Calculated properties

r²SCAN gives a Zn atom (bonded to 4 O; 2.67 Å from the defect) at an O vacancy (charge +2; the missing O was bonded to 2 In and 1 Zn; nearest metals Zn at 2.0 Å, In at 2.1 Å, In at 2.3 Å, Zn at 2.7 Å and Zn at 3.1 Å) in InGaZnO4 with an amorphous structure (remark: not checked against measurements; a learned potential made the glass; without the cell's charged background, about 0.2 eV higher per unit of positive charge; with the core hole its sign may differ) a Zn 1s XPS binding energy shift (initial-state approximation) referenced to the mean of all Zn sites in the defect-free film of -0.01 eV and a Zn 1s binding energy shift in the initial-state approximation, relative to the same atom without the defect of 0.36 eV.